Simulation summary

Task: estimate the GGA-PBEsol result for the (10-10) facet of MgNi<sub>2</sub>O<sub>3</sub> in P-3m1 (7.7 Å thin film) (remark: doubtful).
Answer: net magnetization 0.00 μB/atom